According to LAK on r2SCAN geometries, a Ga atom (bonded to 4 O; 3.19 Å from the defect) at an O vacancy (charge 0; the missing O was bonded to 1 Ga and 3 Zn; nearest metals Ga at 1.6 Å, Zn at 1.7 Å, Zn at 2.6 Å, Zn at 2.8 Å and Ga at 3.2 Å) in amorphous Ga-Zn mixed oxide with a molar Ga-to-Zn ratio of 1:5 (remark: such values missed their lab check; a learned potential made the glass) has a NQCC C_Q for Ga-71 of 21.1 MHz.

At the LAK on r2SCAN geometries level, a Ga atom (bonded to 4 O; to 5 O without the defect; 2.67 Å from the defect) at interstitial H (charge +1; as a hydroxyl; nearest metals Ga at 2.3 Å, Ga at 2.4 Å, Ga at 2.7 Å, Ga at 2.7 Å and Ga at 3.0 Å) in amorphous Ga2O3 (remark: such values missed their lab check; a learned potential made the glass) shows a NQCC C_Q for Ga-71 of 23.1 MHz.

According to LAK on r2SCAN geometries, a Ga atom (bonded to 4 O; 2.40 Å from the defect) at an O vacancy (charge +2; the missing O was bonded to 2 Ga and 1 Zn; nearest metals Ga at 1.8 Å, Zn at 2.3 Å, Ga at 2.4 Å, Ga at 3.1 Å and Ga at 3.1 Å) in amorphous Ga-Zn mixed oxide with a molar Ga-to-Zn ratio of 2:1 (remark: such values missed their lab check; a learned potential made the glass) has a NQCC C_Q for Ga-71 of 23.8 MHz.

According to HSE06 on r2SCAN geometries, a Ga atom (bonded to 4 O; 2.32 Å from the defect) at interstitial H (charge +1; as a hydroxyl; nearest metals Ga at 2.3 Å, Ga at 2.5 Å, In at 2.8 Å, Ga at 2.8 Å and In at 3.3 Å) in amorphous In-Ga mixed oxide with a molar In-to-Ga ratio of 1:5 (remark: such values missed their lab check; a learned potential made the glass; includes a lasting rearrangement of the glass) has a NQCC C_Q for Ga-71 of -16.8 MHz.

According to HSE06 on r2SCAN geometries, a Ga atom (neighbours O at 1.83, 1.92, 1.94 and 1.99 Å; H at 1.70 Å; nearest metal Ga at 2.97 Å; 1.7 Å from the defect) at an O vacancy holding two H (charge 0; as two H on metals; the missing O was bonded to 2 In, 1 Ga and 1 Zn; nearest metals Zn at 2.1 Å, In at 2.2 Å, Ga at 2.3 Å, In at 2.4 Å and In at 3.3 Å) in non-crystalline In–Ga–Zn oxide with [In]:[Ga]:[Zn] = 1:2:1 (remark: such values missed their lab check; a learned potential made the glass) has a NQCC C_Q for Ga-71 of -22.2 MHz and an EFG tensor asymmetry of 0.70.

At the r2SCAN meta-GGA level, a Ga atom (bonded to 5 O; 3.78 Å from the defect) at an O vacancy (charge 0; the missing O was bonded to 2 Ga and 1 Zn; nearest metals Ga at 1.6 Å, Zn at 1.7 Å, Ga at 2.2 Å, Ga at 2.6 Å and In at 3.3 Å) in non-crystalline In–Ga–Zn oxide with [In]:[Ga]:[Zn] = 1:4:1 (remark: such values missed their lab check; a learned potential made the glass) shows a NQCC C_Q for Ga-71 of 14.4 MHz and an EFG tensor asymmetry of 0.71.

According to LAK on r2SCAN geometries, a Ga atom (bonded to 5 O; 2.82 Å from the defect) at interstitial H (charge -1; as H on metal; nearest metals Ga at 1.5 Å, In at 2.7 Å, Ga at 2.8 Å, Ga at 3.5 Å and Ga at 3.6 Å) in amorphous In-Ga mixed oxide with a molar In-to-Ga ratio of 1:2 (remark: such values missed their lab check; a learned potential made the glass; usually not the lowest form at this charge; includes a lasting rearrangement of the glass) has a NQCC C_Q for Ga-71 of 16.4 MHz.

At the LAK on r2SCAN geometries level, a Ga atom (bonded to 4 O; 3.81 Å from the defect) at an O vacancy holding one H (charge +1; as H on metal; the missing O was bonded to 3 Ga; nearest metals Ga at 1.6 Å, Ga at 1.9 Å, Ga at 2.3 Å, Ga at 3.2 Å and Ga at 3.6 Å) in amorphous Ga-Zn mixed oxide with a molar Ga-to-Zn ratio of 5:1 (remark: such values missed their lab check; a learned potential made the glass; includes a lasting rearrangement of the glass) shows a NQCC C_Q for Ga-71 of -14.3 MHz.

According to r2SCAN meta-GGA, a Ga atom (bonded to 4 O; 3.46 Å from the defect) at an O vacancy (charge +2; the missing O was bonded to 1 In and 3 Zn; nearest metals Zn at 1.8 Å, Zn at 2.0 Å, Zn at 2.2 Å, In at 2.4 Å and Ga at 3.5 Å) in non-crystalline In–Ga–Zn oxide with [In]:[Ga]:[Zn] = 1:1:4 (remark: such values missed their lab check; a learned potential made the glass) has a NQCC C_Q for Ga-71 of 9.8 MHz and an EFG tensor asymmetry of 0.81.

According to LAK on r2SCAN geometries, a Ga atom (bonded to 4 O; 3.99 Å from the defect) at interstitial H (charge +1; as a hydroxyl; nearest metals Zn at 2.3 Å, Zn at 2.4 Å, Ga at 2.4 Å, Ga at 2.5 Å and In at 3.0 Å) in non-crystalline In–Ga–Zn oxide with [In]:[Ga]:[Zn] = 2:3:1 (remark: such values missed their lab check; a learned potential made the glass) has a NQCC C_Q for Ga-71 of -11.8 MHz.

According to HSE06 on r2SCAN geometries, a Ga atom (bonded to 4 O at 1.80 to 1.88 Å) in amorphous Ga-Zn mixed oxide with a molar Ga-to-Zn ratio of 1:1 (undefected host, quenched structure no. 3) (remark: such values missed their lab check; a learned potential made the glass) has a NQCC C_Q for Ga-71 of 14.8 MHz.

According to LAK on r2SCAN geometries, a Ga atom (bonded to 4 O; 3.77 Å from the defect) at an O vacancy (charge 0; the missing O was bonded to 1 In and 2 Ga; nearest metals In at 1.3 Å, Ga at 1.6 Å, In at 3.5 Å, Ga at 3.5 Å and Ga at 3.5 Å) in amorphous In-Ga mixed oxide with a molar In-to-Ga ratio of 1:1 (remark: such values missed their lab check; a learned potential made the glass; includes a lasting rearrangement of the glass) has a NQCC C_Q for Ga-71 of 9.5 MHz.